Within LAK on r2SCAN geometries, an O atom (neighbours Zn at 1.97 Å (which has 3 O), Zn at 2.04 Å (4 O), In at 2.20 Å (6 O), In at 2.25 Å (6 O); 3.54 Å from the defect) at an O vacancy holding one H (charge 0; as H on metal; the missing O was bonded to 1 In, 1 Ga and 1 Zn; nearest metals In at 1.8 Å, Zn at 2.0 Å, Ga at 2.3 Å, In at 3.7 Å and Zn at 4.1 Å) in a-InGaZnO4 at a low density of 4.75 g/cm³ (remark: a learned potential made the glass; this form is never the stable one in HSE06) is found to have an integrated s spin density within the atom's PAW sphere of 0.002 electrons and a l = 1 projected spin population in the atom's PAW augmentation sphere of 0.024 electrons.